DFT results

We ran TASK on CaFeOS (No. 4) ((100) in-plane biaxial strain of +2.4%) and found that its largest spin moment on one atom is 3.574 μB.
We ran SOGGA on In₅GaAs₂Sb₄ (No. 5) ((001) in-plane biaxial strain of +4.5%) and found that its lowest optical phonon at the zone centre (negative if imaginary) is 39.66 cm⁻¹.
We ran MACE-MPA-0 (machine-learned potential) on CuNiSn (No. 129) and found that its formation energy is -0.09 eV/atom.
We ran DFT (PBEsol) on Sc₆Bi₂SbS₃ (No. 12) and found that its formation energy is -1.37 eV/atom.